r²SCAN's bands fitted to HSE06's (with spin-orbit coupling) predicts that CsK(ClO4)2 (R-3m, no. 166) has a HSE06+SOC band gap of the bands used of 7.87 eV.
r²SCAN's bands fitted to HSE06's (with spin-orbit coupling) predicts that lanthanum bismuth sulfide (La3BiS6) (R-3, no. 148) has a HSE06+SOC band gap of the bands used of 2.33 eV.